With r2SCAN+rVV10, we obtain for adsorption system of GaCl3 on hydroxylated Al2O3(0001) (α phase), 15.3 bridging OH nm^-2 (adsorbed as the whole molecule, 0.73 per square nanometre) an adsorbate net charge from Bader analysis of -0.11 e and a vacuum level shift ΔE_vac due to adsorption of 1.14 eV.